## Zn2Ge [Fm-3m]
r2SCAN results
calculated VBM–CBM gap: 0.00 eV

## NiCuSn [Imma], at 4.5 GPa
AM05 results
density of electronic states g(E) within roughly 0.2 eV on either side of the Fermi level: 0.573 states/eV per atom

## AgGaSO [P1], P1 order with 60% unlike pairs
B1WC results
remark: doubtful: a label or description may not fit the structure that was computed
calculated VBM–CBM gap: 1.67 eV

## MoReS4 [P-6m2], at a pressure of 1 GPa
r2SCAN+rVV10 results
density of electronic states g(E) within roughly 0.2 eV on either side of the Fermi level: 0.425 states/eV per atom
spin polarization ratio near the Fermi energy: 54.52 %
largest local spin magnetic moment μ_spin: 0.734 μB

## Cs3FeO4 [I4/mmm]
HSE03 results
largest local spin magnetic moment μ_spin: 3.178 μB

## V2CrFe [Fm-3m]
r2SCAN results
length of lattice vector a: 5.730 Å
density ρ: 7.406 g cm⁻³
mean distance to the closest neighbouring atom: 2.481 Å
shortest center-to-vertex distance in the V coordination polyhedron: 2.481 Å
largest V–ligand distance in the first coordination shell: 2.481 Å

## WNiAl [Cmmm]
SevenNet-l3i5 (machine-learned potential) results
remark: doubtful: it relaxed to a cell whose proportions differ from the given one's by over 8%
Voigt–Reuss–Hill shear modulus: 60.37 GPa
aggregate Young's modulus Y (VRH): 163.6 GPa
ν_VRH: 0.355
polycrystalline P-wave velocity: 4.961 km s⁻¹
polycrystalline transverse sound velocity: 2.353 km s⁻¹
elastic Debye temperature θ_D: 329.5 K

## C4H12Br2CuN20 [P4nc]
HSE06+D3(BJ) results
calculated VBM–CBM gap: 3.28 eV